According to r2SCAN, a near-interfacial N atom occupying one O site in a stack of SiO2 on the polar planes of 4H-SiC (0.9 Å into the amorphous SiO2 from interface 1, the Si face, (0001), of 4H-SiC against SiO2, at a site bonded to 2 Si) (remark: one site in one model; shallow levels aren't counted) has an equilibrium charge state for E_F = E_VBM of 4H-SiC of 0.00 e and a q at E_F = E_CBM (4H-SiC) of -1 e.

According to r2SCAN, an interstitial C atom close to the interface between Al2O3 and 4H-SiC(0001) (4.4 Å into the amorphous Al2O3 from interface 2, the C face, (000-1), of 4H-SiC against Al2O3, bonded to 1 Al + 2 O at charge +2, bonded to 3 Al + 1 O at charge -2) (remark: one site in one model; shallow levels aren't counted; includes a wider rearrangement of the stack; the defect moves or rebonds away from this site) has an equilibrium charge state for E_F = E_VBM of 4H-SiC of 2 e and a q at E_F = E_CBM (4H-SiC) of -2 e.